Computed values

HSE06 on r2SCAN geometries predicts that selenium-doped c-BN (F-43m) (Se on 3.12% of N sites, 2.7×10²¹ Se atoms per cm³) (periodic array of neutral dopants, at the undoped r2SCAN lattice, no spin-orbit coupling) (remark: not checked against measurements) has a shift on doping of the lowest level into which the valence band edge splits of -1.234 eV, a spectral weight of the lowest level into which the valence band edge splits of 10 %, a shift on doping of the second-lowest level into which the valence band edge splits of 0.167 eV and a spectral weight of the second-lowest level into which the valence band edge splits of 88 %.